- (100)-oriented Mn2GdSi2 surface (space group I4/mmm), 3.9 Å thick film: HSE06 (remark: doubtful: it includes the strain energy of another functional's geometry) surface energy per unit area 1.6 J/m^2
- (10-10)-oriented Al3Pd2PtZr3 surface (space group P-62m), 17.9 Å thick film: r2SCAN surface energy per unit area 2.0 J/m^2
- (11-20)-oriented IrKS2 surface (space group R-3m), 7.4 Å thick film: r2SCAN surface energy per unit area 0.9 J/m^2
- CmCl3 (space group P63/m), (10-10) surface, 6.4 Å film: r2SCAN surface energy per unit area 0.1 J/m^2
- (110)-oriented AlCo2Si surface (space group P4/mmm), 15.2 Å thick film: PBEsol surface energy per unit area 2.1 J/m^2
- (11-20)-oriented AgPd2Mg7 surface (space group P3m1), 4.6 Å thick film: r2SCAN surface energy per unit area 0.8 J/m^2
- Mg5Sb (space group Cmmm), (100) surface, 8.9 Å film: BEEF-vdW (remark: doubtful: it includes the strain energy of another functional's geometry) surface energy per unit area 0.7 J/m^2
- α-VIr (space group Cmmm), (100) surface, 5.8 Å film: r2SCAN surface energy per unit area 3.3 J/m^2
- Fe7GaAl4 (space group P-3m1), (10-10) surface, 3.5 Å film: PET-OMat-S (machine-learned potential) surface energy per unit area 2.1 J/m^2
- (110)-oriented PdCoFeMn surface (space group P4mm), 7.7 Å thick film: HSE06 (remark: doubtful: it includes the strain energy of another functional's geometry) surface energy per unit area 1.3 J/m^2
- (110)-oriented PtNb8 surface (space group I4/mmm), 13.7 Å thick film: HSE06 (remark: doubtful: it includes the strain energy of another functional's geometry) surface energy per unit area 2.8 J/m^2
- (010)-oriented KHO surface (space group P21/c), 9.8 Å thick film: PBEsol surface energy per unit area 0.4 J/m^2
- (001)-oriented AlY2 surface (space group Pnma), 4.7 Å thick film: mBEEF (remark: doubtful: it includes the strain energy of another functional's geometry) surface energy per unit area 1.2 J/m^2
- (110)-oriented MoW4Ta3 surface (space group P4/mmm), 11.3 Å thick film: HSE06 (remark: doubtful: it includes the strain energy of another functional's geometry) surface energy per unit area 3.3 J/m^2
- (10-10)-oriented Fe3RuY2 surface (space group P63/mmc), 8.7 Å thick film: r2SCAN (remark: doubtful) surface energy per unit area 1.4 J/m^2
- AgAl3 (space group P4/nmm), (100) surface, 10.1 Å film: TM (remark: doubtful: it includes the strain energy of another functional's geometry) surface energy per unit area 1.3 J/m^2